crystal	space group	system	method	remark	result
orthorhombic CrMnAs₂	Pmn2₁	-	MACE-MPA-0 (machine-learned potential)	-	mean atomic volume 15.1 Å3/atom
monoclinic tin(IV) fluoride (SnF₄)	C2/c	at 3 GPa	mTASK	doubtful	reciprocal of the direction-averaged inverse hole effective mass 3.576 m0